According to PBEsol, magnesium replacing vanadium in LiVSe2 [R3m, no. 160] (1/7 substitution) has a total magnetization of the cell of 3 μB and a maximum site-projected spin moment of 0.468 μB.
At the PBEsol level, As substituting for Se (next to 3 Bi) in Ba2Bi2Se5 [P-3m1] (1 in 20) (remark: doubtful: the moment doesn't fit the electron count, so bands are partly filled on this k-mesh) shows a total magnetization of the cell of 0.778 μB and a maximum site-projected spin moment of 0.447 μB.
According to PBEsol, germanium replacing arsenic in Al3P2As [P3m1, no. 156] (1/4 substitution) (remark: doubtful: the moment doesn't fit the electron count, so bands are partly filled on this k-mesh) has a total magnetization of the cell of 0.555 μB and a maximum site-projected spin moment of 0.125 μB.
According to PBEsol, a neutral sodium-on-scandium antisite defect in Cs2NaScH6 [Fm-3m, no. 225] (40 atoms per supercell) has a total magnetization of the cell of 2 μB and a maximum site-projected spin moment of 0.236 μB.